Compound; System; Functional; Nb-C bond length (bond that breaks during the reaction) [Å]; Mayer bond order of the Nb–C bond broken in the reaction; Al-C bond length (bond that breaks during the reaction) [Å]; Mayer bond order of the Al–C bond broken in the reaction; Nb-C bond distance (bond that forms during the reaction) [Å]; Nb-C MBO (bond formed on reaction)
transition state of the gas-phase ligand exchange NbH3Cp2 + Al(CH3)3 → NbH3(CH3)Cp + Al(CH3)2Cp; singlet path, step 1 of 2; ωB97X-D3(BJ); 2.43; 1.05; 1.98; 0.94; 2.95; 0.19